DFT results

Ga4AlAs5 [R3m], Al_Ga^{0} center (site 3 of 4), 40-atom cell, from the pure elements by r²SCAN (remark: doubtful) => formation energy -0.33 eV